- NH4FeCl3 (P1): r²SCAN+U+rVV10 average Bader volume of N 15.7 Å3, average Bader volume of H 3.0 Å3, average Bader volume of Fe 10.5 Å3, average Bader volume of Cl 29.2 Å3
- Ag3CrF7 (Cmmm): r²SCAN+U average Bader volume of Ag 17.9 Å3, average Bader volume of Cr 7.4 Å3, average Bader volume of F 13.2 Å3
- spinel Ni3O4: r²SCAN+U average Bader volume of Ni 8.3 Å3, average Bader volume of O 10.8 Å3
- TaFeRuGe (F-43m): r²SCAN average Bader volume of Ta 13.2 Å3, average Bader volume of Fe 11.8 Å3, average Bader volume of Ru 16.8 Å3, average Bader volume of Ge 14.4 Å3
- RaNiIO6 (P312): r²SCAN average Bader volume of Ra 30.0 Å3, average Bader volume of Ni 7.7 Å3, average Bader volume of I 8.7 Å3, average Bader volume of O 14.8 Å3
- C10H6Br2 (Pnma): r²SCAN+rVV10 average Bader volume of C 10.9 Å3, average Bader volume of H 6.4 Å3, average Bader volume of Br 36.5 Å3
- CaPd9Sn2 (P4/mmm): r²SCAN average Bader volume of Ca 11.4 Å3, average Bader volume of Pd 17.2 Å3, average Bader volume of Sn 15.4 Å3
- Zr2RhPd5 (Pbam): r²SCAN average Bader volume of Zr 12.4 Å3, average Bader volume of Rh 17.2 Å3, average Bader volume of Pd 16.9 Å3
- Ca5Cu2Ga (I4/mcm): r²SCAN average Bader volume of Ca 17.5 Å3, average Bader volume of Cu 36.1 Å3, average Bader volume of Ga 59.9 Å3
- Sr4CrN4 (Pnma): r²SCAN average Bader volume of Sr 19.5 Å3, average Bader volume of Cr 15.1 Å3, average Bader volume of N 21.0 Å3
- La2NiZn5 (Cmcm): r²SCAN average Bader volume of La 22.9 Å3, average Bader volume of Ni 21.4 Å3, average Bader volume of Zn 18.2 Å3
- NaH6TeO6F (R3): r²SCAN+rVV10 average Bader volume of Na 8.3 Å3, average Bader volume of H 1.4 Å3, average Bader volume of Te 8.4 Å3, average Bader volume of O 16.0 Å3, average Bader volume of F 14.9 Å3